Simulation summary

Compound, Symmetry, Case, Method, Result, experimental value
SnGeO4, I41/a, -, r2SCAN, density 6.83 g/cm³; cohesive energy 4.81 eV/atom, -
VTcO₄, I4₁md, NSP calculation, r2SCAN+U, density 5.86 g/cm³; states at Fermi level 0.328 per eV per atom, -
Sc₂Ge, P6̄2m, -, r2SCAN, density 4.33 g/cm³; energy above competing phases 33 meV/atom; cohesive energy 4.76 eV/atom; states at Fermi level 0.41 per eV per atom, -
Cu₂TaO₄, P4₁22, -, r2SCAN, density 7.72 g/cm³; energy above competing phases 137 meV/atom; cohesive energy 5.61 eV/atom; states at Fermi level 0.36 per eV per atom, -
Ti3PtP2, Pnma, -, r2SCAN+rVV10, density 7.37 g/cm³; energy above competing phases 50 meV/atom; cohesive energy 5.85 eV/atom; states at Fermi level 0.63 per eV per atom, -
Ti₃Sn₈, Pmmm, -, r2SCAN, density 7.00 g/cm³; cohesive energy 3.83 eV/atom; states at Fermi level 0.27 per eV per atom, -
Sc₃Se₄, Cmmm, -, r2SCAN, density 4.70 g/cm³; energy above competing phases -9 meV/atom; cohesive energy 5.13 eV/atom; states at Fermi level 0.29 per eV per atom, -
FeAl, Imma, -, revTPSS, density 5.58 g/cm³; states at Fermi level 0.49 per eV per atom, FeAl (Pm-3m): density = 5.56 g/cm³